Simulation summary

compound; space group; case; method; remark; result; lab value
monoclinic K2SrZn2S4; C2/m; -; PBEsol; -; "hole mass (harmonic mean over directions) 0.874 m_e; shear modulus (Hill average) 14.47 GPa; Young's modulus (Hill average) 36.39 GPa; Poisson's ratio (Hill average) 0.257; longitudinal speed of sound in a polycrystal 3.742 km/s"; -
monoclinic SbGa3Se6; P2_1/m; -; rev-vdW-DF2; -; mean electron effective mass 0.36 electron masses; -
C12H8Br2AuN4; P-1; at 2.5 GPa; HSE06+D3(BJ); -; calculated band gap 0.00 eV; -
trigonal In3GaSe4; P3m1; uniaxially strained by -1.6% along [11-20]; rev-vdW-DF2; doubtful: the gap is so narrow that the bands may be inverted; mean electron effective mass 0.06 electron masses; -
rhombohedral BaSiF; R-3m; -; vdW-DF-cx; doubtful: the gap is so narrow that the bands may be crossed or inverted; calculated smallest direct gap 0.151 eV; -
monoclinic CuHgF5; C2/m; -; r²SCAN; -; net magnetic moment 0.23 μB per atom; -
monoclinic Zr2Ir2Al3Ga; Cm; ε_biax = +2% in the (010) plane; r²SCAN; -; calculated band gap 0.00 eV; -
Ca4O2TeSe; Amm2; -; MACE-MPA-0 (machine-learned potential); -; volume 23.0 Å³ per atom; -
tetragonal YSb2O4Cl; P4/mmm; -; MACE-MPA-0 (machine-learned potential); -; bulk modulus 82 GPa; -
orthorhombic La6GeSb2; Amm2; -; LDA; -; calculated band gap 0.00 eV; -
tetragonal Pb2NiO3F; P4/nmm; -; r²SCAN; -; volume 13.9 Å³ per atom; -
KS; P63/mmc; started as wurtzite; PBEsol; -; formation energy -0.19 eV per atom; K2S2 (P-62m): formation enthalpy -432.2 kJ/mol (298 K)